Simulation summary

## shorted capacitor of polar (Pca21) Hf0.5Zr0.5O2 (001) on Ti-ended TiN(111) and under Ta(110), 8 cation planes thick, ordered alloy, rock-salt TiN and bcc Ta strained to fit the film, abrupt single-domain model, polarization counted from cubic fluorite, polarized toward the top interface
PBEsol on r2SCAN+rVV10 geometries results
remark: the same calculation in HSE06 missed its lab check
electron SBH at the interface on the tail side of the polarization vector: 0.81 eV
n-type Schottky barrier with polarisation pointing towards the interface: 1.47 eV
p-type SBH (polarization away from the interface): 3.25 eV
depth of the valence-band maximum below the electrode Fermi level (P toward the interface): 2.59 eV

## shorted capacitor of tetragonal (P42/nmc) HfO2 (100) between RuAl(110) electrodes, 8 cation planes thick, clamped to the polar phase's lattice, pseudocubic indices, fourfold axis in the plane along the polar phase's long axis, CsCl-type RuAl strained to fit the film, abrupt single-domain model
PBEsol with a finer k-mesh on r2SCAN+rVV10 geometries results
remark: the same calculation in HSE06 missed its lab check; the film's middle turned polar
Φ_Bn averaged over both interfaces: 1.26 eV
(Φ_p,top + Φ_p,bottom)/2: 3.09 eV

## wurtzite-phase AlN(0001) layer between two platinum (111) contacts held at the same potential, 8 cation planes thick, fcc Pt strained to fit the film, single domain, with 1/3 F added for each outermost cation at its top interface, polarized away from the top interface
PBEsol with a finer k-mesh on r2SCAN+rVV10 geometries results
remark: the same calculation in HSE06 missed its lab check; an interface reacted
electron SBH at the interface on the tail side of the polarization vector: 2.58 eV
n-type Schottky barrier with polarisation pointing towards the interface: 3.04 eV
p-type SBH (polarization away from the interface): 1.65 eV
depth of the valence-band maximum below the electrode Fermi level (P toward the interface): 1.20 eV

## wurtzite-type Al0.86Sc0.14N(0001) capacitor with N-terminated VN(111) electrodes at zero bias, 8 cation planes thick, ordered alloy with zigzag chains of the rarer cation, rock-salt VN strained to fit the film, abrupt single-domain model
RPBE on r2SCAN+rVV10 geometries results
remark: the same calculation in HSE06 missed its lab check; an electrode reconstructed
electron SBH at the interface on the tail side of the polarization vector: 2.50 eV
n-type Schottky barrier with polarisation pointing towards the interface: 2.64 eV
p-type SBH (polarization away from the interface): 1.02 eV
depth of the valence-band maximum below the electrode Fermi level (P toward the interface): 0.88 eV

## shorted Hf0.5Zr0.5O2 FeCAP (Pca21 phase, (001) orientation) with TiN(110) on both sides, 8 cation planes thick, ordered alloy, rock-salt TiN strained to fit the film, abrupt single-domain model, polarization counted from cubic fluorite
PBEsol on r2SCAN+rVV10 geometries results
remark: the same calculation in HSE06 missed its lab check
n-type Schottky barrier with polarisation pointing towards the interface: 0.50 eV

## shorted Hf0.5Zr0.5O2-based FeCAP (Pca21 phase, (001) orientation) with CoSi2(001) electrodes terminated by silicon, 8 cation planes thick, ordered alloy, fluorite-type CoSi2 strained to fit the film, abrupt single-domain model, polarization counted from cubic fluorite, with 1/2 O removed and 1/2 F added for each outermost cation at its top interface, polarized toward the top interface
HSE06 band edges on the r2SCAN+rVV10 line-up results
remark: this method missed its lab check; the electrode is strained by up to 5.1%
electron SBH at the interface on the tail side of the polarization vector: 2.04 eV
n-type Schottky barrier with polarisation pointing towards the interface: 2.29 eV
p-type SBH (polarization away from the interface): 3.71 eV
depth of the valence-band maximum below the electrode Fermi level (P toward the interface): 3.46 eV

## short-circuited TiN(111)/ZrO2(001)/TiN(111) capacitor with a polar Pca2_1 film and Ti-terminated electrodes, 8 cation planes thick, rock-salt TiN strained to fit the film, abrupt single-domain model, polarization counted from cubic fluorite, with 1 O added for each outermost cation at its top interface, polarized away from the top interface
PBEsol on r2SCAN+rVV10 geometries results
remark: the same calculation in HSE06 missed its lab check
electron SBH at the interface on the tail side of the polarization vector: 1.13 eV
n-type Schottky barrier with polarisation pointing towards the interface: 0.50 eV
p-type SBH (polarization away from the interface): 2.74 eV
depth of the valence-band maximum below the electrode Fermi level (P toward the interface): 3.36 eV

## short-circuited Pt(111)/Hf0.5Zr0.5O2(111)/Pt(111) capacitor with the film in the ferroelectric Pca2_1 phase, 6 cation planes thick, ordered alloy, fcc Pt strained to fit the film, abrupt single-domain model, polarization counted from cubic fluorite, with 1/2 O removed for each outermost cation at its top interface, polarized away from the top interface
HSE06 band edges on the r2SCAN+rVV10 line-up results
remark: this method missed its lab check
electron SBH at the interface on the tail side of the polarization vector: 2.53 eV
n-type Schottky barrier with polarisation pointing towards the interface: 2.75 eV
p-type SBH (polarization away from the interface): 3.23 eV
depth of the valence-band maximum below the electrode Fermi level (P toward the interface): 3.00 eV

## a shorted capacitor of wurtzite Zn0.67Mg0.33O (0001) between Zr-ended ZrB2(0001) electrodes, 8 cation planes thick, ordered alloy with zigzag chains of the rarer cation, AlB2-type ZrB2 strained to fit the film, single domain
LDA on r2SCAN+rVV10 geometries results
remark: the same calculation in HSE06 missed its lab check; an interface reacted; sensitive to the k-mesh; carriers spilled into the film in r2SCAN+rVV10, so barriers and fields reflect a pinned band edge, not the interface
electron SBH at the interface on the tail side of the polarization vector: -0.81 eV
n-type Schottky barrier with polarisation pointing towards the interface: -0.10 eV
p-type SBH (polarization away from the interface): 2.44 eV
depth of the valence-band maximum below the electrode Fermi level (P toward the interface): 1.73 eV

## short-circuited Ti(0001)/wurtzite Al0.86B0.14N(0001)/Ti(0001) capacitor, 8 cation planes thick, ordered alloy with zigzag chains of the rarer cation, hcp Ti strained to fit the film, single domain
PBEsol on r2SCAN+rVV10 geometries results
remark: the same calculation in HSE06 missed its lab check; an electrode reconstructed; an interface reacted
electron SBH at the interface on the tail side of the polarization vector: 1.26 eV
n-type Schottky barrier with polarisation pointing towards the interface: 1.29 eV
p-type SBH (polarization away from the interface): 2.78 eV
depth of the valence-band maximum below the electrode Fermi level (P toward the interface): 2.75 eV

## polar Pca2_1 ZrO2(001) slab between the (110) faces of two tungsten electrodes shorted together, 8 cation planes thick, bcc W strained to fit the film, abrupt single-domain model, polarization counted from cubic fluorite, with 1/2 N added for each outermost cation at its top interface, polarized away from the top interface
HSE06 band edges on the r2SCAN+rVV10 line-up results
remark: this method missed its lab check
electron SBH at the interface on the tail side of the polarization vector: 1.90 eV
n-type Schottky barrier with polarisation pointing towards the interface: 2.30 eV
p-type SBH (polarization away from the interface): 3.66 eV
depth of the valence-band maximum below the electrode Fermi level (P toward the interface): 3.25 eV

## wurtzite-type Al0.67Sc0.33N(0001) capacitor with Ti-terminated TiN(111) electrodes at zero bias, 8 cation planes thick, ordered alloy with zigzag chains of the rarer cation, rock-salt TiN strained to fit the film, single domain, with Si in place of all the outermost cations at its top interface, polarized toward the top interface
r2SCAN+rVV10 results
remark: the same calculation in HSE06 missed its lab check; the electrode is strained by up to 5.6%
electron SBH at the interface on the tail side of the polarization vector: 0.65 eV
n-type Schottky barrier with polarisation pointing towards the interface: 1.90 eV
p-type SBH (polarization away from the interface): 2.66 eV
depth of the valence-band maximum below the electrode Fermi level (P toward the interface): 1.41 eV

## tetragonal BaTiO3(001) thin film (space group P4mm) with platinum (001) top and bottom electrodes shorted together, 17 cation planes thick, ending in BaO, at -3% biaxial strain, fcc Pt strained to fit the film, abrupt single-domain model
PBEsol with a finer k-mesh on r2SCAN+rVV10 geometries results
remark: the same calculation in HSE06 missed its lab check
electron SBH at the interface on the tail side of the polarization vector: 0.35 eV
n-type Schottky barrier with polarisation pointing towards the interface: 0.68 eV
p-type SBH (polarization away from the interface): 1.54 eV
depth of the valence-band maximum below the electrode Fermi level (P toward the interface): 1.21 eV

## a shorted capacitor of tetragonal (P4mm) PbZr0.5Ti0.5O3 (001) between Pd(001) electrodes, 17 cation planes thick, ending in (Zr,Ti)O2, ordered alloy, fcc Pd strained to fit the film, abrupt single-domain model
LDA on r2SCAN+rVV10 geometries results
remark: the same calculation in HSE06 missed its lab check; sensitive to spin
electron SBH at the interface on the tail side of the polarization vector: 1.41 eV
n-type Schottky barrier with polarisation pointing towards the interface: 0.33 eV
p-type SBH (polarization away from the interface): 0.94 eV
depth of the valence-band maximum below the electrode Fermi level (P toward the interface): 2.03 eV

## a shorted capacitor of wurtzite AlN (0001) between Ti-ended TiN(111) electrodes, 8 cation planes thick, rock-salt TiN strained to fit the film, abrupt single-domain model, with 1 N added for each outermost cation at its top interface, polarized away from the top interface
PBEsol with a finer k-mesh on r2SCAN+rVV10 geometries results
remark: the same calculation in HSE06 missed its lab check; an electrode reconstructed
electron SBH at the interface on the tail side of the polarization vector: 3.36 eV
n-type Schottky barrier with polarisation pointing towards the interface: 2.22 eV
p-type SBH (polarization away from the interface): 0.83 eV
depth of the valence-band maximum below the electrode Fermi level (P toward the interface): 1.97 eV

## a shorted capacitor of monoclinic (P21/c) ZrO2 (001) between O-ended RuO2(100) electrodes, 8 cation planes thick, clamped to the polar phase's lattice, twofold axis a along the polar phase's long axis, rutile RuO2 strained to fit the film, abrupt single-domain model
TASK on r2SCAN+rVV10 geometries results
remark: the same calculation in HSE06 missed its lab check; an electrode reconstructed
Φ_Bn averaged over both interfaces: 3.09 eV
(Φ_p,top + Φ_p,bottom)/2: 1.87 eV